{"formula": "Hf-Ru-Be compound HfRu2Be", "sg": "Fm-3m", "xc": "r2SCAN", "atomic volume [A^3/atom]": 14.0}
{"formula": "BiSnTe4", "sg": "P-3m1", "xc": "r2SCAN+rVV10", "atomic volume [A^3/atom]": 33.7}
{"formula": "LiCaRhH6", "sg": "F-43m", "xc": "crystal optics for second-harmonic generation (r2SCAN's bands, shifted to HSE06's gap)", "Δn(1064 nm)": 0.000}
{"formula": "calcium titanium sulfide CaTi2S4", "sg": "P-1", "xc": "r2SCAN", "net spin moment [Bohr magnetons per atom]": 0.00}